Computed values

At the transition-state theory on ωB97M-V//r2SCAN+rVV10 level, the reaction SiH2(g) + H* → SiH3* (insertion in a surface bond) at a surface N atom on H-precovered GaN(000-1) (fractional H surface coverage 0.75, slab supercell with 1.05 nm² surface area per side) (remark: not checked against measurements) shows a log10 of the rate coefficient in s⁻¹ for crossing the barrier out of the adsorbed state at 700 °C of -2.1, a log10 of the rate coefficient in s⁻¹ for crossing the barrier out of the adsorbed state at 900 °C of 0.7 and a log10 of the rate coefficient in s⁻¹ for crossing the barrier out of the adsorbed state at 1100 °C of 2.6.
According to r2SCAN molecular dynamics, one impact of a neutral 15 eV Ar atom on a-SiO2 surface with 4.1 Si-CH3 moieties per nm² (incidence angle 0° from the normal, aiming point displaced 0.1 Å from the centre of the widest gap between the outermost atoms, closest approach of the incident line 1.83 Å to O 1.7 Å down and 1.53 Å to O 2.5 Å down from the top, substrate temperature 0 K, depths taken below the uppermost host atom, with negative values above it) (remark: one trajectory, not a mean; a learned potential made the glass) has an instantaneous depth of the bombarding particle 52.3 fs into the trajectory of 2.00 Å, an instantaneous depth of the bombarding particle 56.8 fs into the trajectory of 2.16 Å, an instantaneous depth of the bombarding particle 107.8 fs into the trajectory of 2.20 Å, an instantaneous depth of the bombarding particle 175.3 fs into the trajectory of 1.95 Å, an instantaneous depth of the bombarding particle 296.8 fs into the trajectory of 0.13 Å and an instantaneous depth of the bombarding particle 392.8 fs into the trajectory of -2.14 Å.
At the HSE06 on r2SCAN geometries level, an In atom (bonded to 6 O at 2.08 to 2.39 Å) in amorphous In-Ga-O with In:Ga = 1:2 (sample 3, generated by quenching, no defect introduced) (remark: such values missed their lab check, which had only other elements; a learned potential made the glass) shows a ¹¹⁵In quadrupolar coupling constant C_Q of -128 MHz.
According to r2SCAN+rVV10, monoclinic (P21/c) HfO2 with Sc on 3.12% of the cation sites and P on 3.12% of the cation sites (stress-free, one quasi-random Hf30ScPO64 cell) has a mean qB(Sc) of 2.13 e, a mean qB(Hf) of 2.72 e, a mean qB(P) of 3.86 e and a mean qB(O) of -1.37 e.
At the DD-r2SCAN level, Mn on Ti's site in anatase TiO2 (space group I41/amd) (net spin 2 μB at charge +1 and 3 μB at charge 0) (remark: the same atoms are lower as another defect; the spin is unsure; may be a broken-symmetry spin state; from an extrapolated curve; such values missed their lab check) shows a Franck–Condon relaxation energy in charge state +1 after a vertical transition from charge state 0 of 1.21 eV and a S (q = +1, from the q = 0 geometry) of 28.
At the rev-vdW-DF2 level, AlCl3 adsorbed on Ir(111) precovered with 4.8 AlCl per nm² (1.03 nm² cell) (remark: an adsorbed state may be short-lived) shows a minimum bond length from adsorbed-species aluminum to surface iridium of 2.46 Å, a minimum bond length from adsorbed-species chlorine to surface iridium of 2.52 Å and a d_max(Al-Cl) within the adsorbate of 2.29 Å.
According to DFT-r2SCAN, Ni on the Al site at the Σ3 (111)[1-10] symmetric tilt grain boundary of CsCl-type RuAl (with 1.62 solute atoms per square nanometre) has a min. Ni-Ru interatomic distance, d_min of 2.47 Å, a min. Ni-Al interatomic distance, d_min of 3.03 Å, a Bader charge on the nickel solute of 0.03 e, a grain boundary expansion relative to the clean boundary, measured along the boundary normal of -0.03 Å and a moment on the Ni solute atom of -0.02 μB.
According to RPBE at r2SCAN's lattice, a C–Mg defect pair (C_{Al}–Mg_{Al}) in alpha-Al2O3 (charge -1, C1 symmetry, local vibrational mode: the highest of 2, mainly a stretch of O-C) (remark: its lab check passed, but had no case like this) has a mode frequency (harmonic) of 1123 cm-1.
At the r2SCAN ΔSCF on r2SCAN+rVV10 geometries level, a surface N atom (bonded to 5 Ta, and to Si of the adsorbate; 0.1 Å above the adsorbate-free surface's top heavy atom) beside intact adsorbed Si(OEt)4 on structurally distorted (100)-oriented cubic TaN with a bare surface (coverage 0.65 × 10¹⁴ cm⁻²) (remark: its lab check passed, but had no case like this; the thin slab distorts; the surface is metastable, as it has a lower form; the slab is probably too thin, so it may be 0.4 eV off) shows a N 1s BE (vs. EF, one-point calibration to experiment) of 398.17 eV, a N 1s relative binding energy (substrate line set to zero) of -0.25 eV, a N 1s CLS in the initial-state approximation, relative to the substrate peak of -0.66 eV and a ΔBE_final(N 1s) vs. substrate peak of 0.41 eV.
At the r2SCAN with HSE06 band edges level, N substituting for P (N_{P}) in cubic Al3GaP4 (space group #215) (ordered phase of the alloy) shows an only stable charge state q of 0.00 e.
According to PBE0-D3(BJ)//ωB97X-D3(BJ), TiCl4 + CH3CH2OH → Ti(CH3CH2O)Cl3 + HCl (gas-phase protonolysis) (remark: the same calculation in ωB97M-V missed its lab check on activation energies) has a ΔH‡(298 K) relative to separated reactants on the singlet surface of 8.2 kJ/mol.
At the binary-encounter-Bethe (BEB) theory on G0W0 levels//ωB97X-D3(BJ) level, gaseous CHFI (name: fluoroiodomethyl radical) (remark: not checked against measurements) shows an electron-impact ionization rate constant (Maxwellian EEDF, Te = 2 eV) of 3.3e-16 m³/s, an electron-impact ionization rate constant (Maxwellian EEDF, Te = 3 eV) of 2.4e-15 m³/s, an electron-impact ionization rate constant (Maxwellian EEDF, Te = 5 eV) of 1.4e-14 m³/s and an electron-impact ionization rate constant (Maxwellian EEDF, Te = 10 eV) of 6.5e-14 m³/s.